DFT results

compound  symmetry  system  theory  result
cryolite-type trisodium hexafluoroferrate  -  neutral iron vacancy, supercell size: 40 atoms  HISS  computed HOMO-LUMO gap 1.912 eV; net spin magnetic moment per cell 12 μ_B; largest local magnetic moment (spin contribution) 3.461 μ_B
Ga<sub>7</sub>AlN<sub>5</sub>P<sub>3</sub>  Pm  -  DFT-HSE06  computed HOMO-LUMO gap 0.191 eV
In4P2AsSb  P3m1  neutral Sb-on-In antisite (next to 1 As and 3 Sb), 32-atom cell  DFT-PBEsol  computed HOMO-LUMO gap 0.000 eV
Cs<sub>2</sub>MoCl<sub>4</sub>Br<sub>2</sub>  I4/mmm  cesium-site potassium, on 1 of 8 sublattice sites  DFT-HSE06  computed HOMO-LUMO gap 1.402 eV; net spin magnetic moment per cell 8 μ_B; largest local magnetic moment (spin contribution) 1.717 μ_B
Sb3Te2S  P-3m1  Bi substituting for Sb (site 2 of 3), 1 in 18  r²SCAN+rVV10  computed HOMO-LUMO gap 0.039 eV
AgAuGa<sub>2</sub>Se<sub>4</sub>  I-4  silver-site sodium, on 1 of 5 sublattice sites  DFT-PBEsol  computed HOMO-LUMO gap 0.000 eV
tetragonal trilead tetraoxide  -  lead-site phosphorus (3-fold site), on 1 of 12 sublattice sites  TM  computed HOMO-LUMO gap 0.000 eV
Ge<sub>5</sub>S<sub>2</sub>SeTe<sub>2</sub>  Cm  sulfur-site phosphorus (site 1 of 2), x_P = 10%  DFT-HSE06  computed HOMO-LUMO gap 0.000 eV
HfTiO4  Pnc2  neutral Ti vacancy, 24-atom cell  AM05  computed HOMO-LUMO gap 0.000 eV
RbLiPbCl<sub>6</sub>  P312  -  DD-RSH-CAM  computed HOMO-LUMO gap 4.635 eV
scheelite-type calcium molybdenum oxide  I4<sub>1</sub>/a  calcium-site lutetium, x_Lu = 25%  LC-ωPBE  computed HOMO-LUMO gap 6.918 eV; net spin magnetic moment per cell 1 μ_B; largest local magnetic moment (spin contribution) 0.534 μ_B
Sc<sub>4</sub>CoSb  C2/c  -  vdW-DF2  computed HOMO-LUMO gap 0.000 eV